Computed values

Ba2SmInTe5 in Cmc21
functional: HSE06
remark: 4f levels left out
calculated energy band gap: 1.4 eV